Computed values

1. palladium selenite in C2/m, No. 12, 2D slab, 3 layers: optB88-vdW CBM effective mass 1.10 m_0
2. CuPdV₃ in I4mm, No. 107: optPBE-vdW (remark: doubtful: it includes the strain energy of another functional's geometry) E_form -0.10 eV atom⁻¹